DFT results

HSE06 hybrid DFT gives a V_S^{×} center (next to 3 Cd and 1 Mg) in orthorhombic Cd3 Mg2 S5 (Imm2, no. 44) (cell size N_atoms = 30) a calculated widest gap near the Fermi level of 2.747 eV and a calculated gap between filled and empty levels of 2.747 eV.